First-principles data

Zn2Co4La6LiNaB4 (P4mm) by r2SCAN+rVV10 -> bulk elastic modulus 42 GPa
Sr3P2H4 (C2/m) by r2SCAN+rVV10 -> formation energy -0.81 eV/atom
Bi2W4SeS7Cl6 (P3) by r²SCAN -> formation energy -0.95 eV/atom
SnBe2SiAs4 (Pc) by HSE06 -> calculated min. direct gap 1.46 eV, calculated Eg (with SOC) 0.97 eV
Y2CaO2 (I4/mmm) by HSE06 -> calculated bandgap energy 0.00 eV
Pt3Th (Cmcm) by r²SCAN -> atomic volume 19.8 Å³ per atom
PtNiGeSi (P2_1/m) by r²SCAN -> ρ 10.35 g/cm³, energy relative to competing phases 6 meV atom⁻¹, cohesive energy (E_coh) 5.21 eV/atom, DOS at EF 0.32 per eV per atom
HfGe2O6 (P-31m) by GGA-PBEsol -> atomic volume 10.4 Å³ per atom
MoW2Ta (Fm-3m) by r²SCAN -> G-modulus 121 GPa, Young's modulus E 318 GPa
PaCo2Al (Fm-3m) by r²SCAN -> largest atom-resolved magnetic moment 1.32 Bohr magnetons, magnetization 0.37 T, absolute DOS spin polarization at EF 68 %, energy advantage of parallel spin alignment over the best alternative arrangement 137 meV per magnetic atom
Li12Nb4O17 (Cm) by HSE06 -> atomic volume 9.3 Å³ per atom
ZnCu2SiO4 (Pc) by r2SCANh -> atomic volume 11.1 Å³ per atom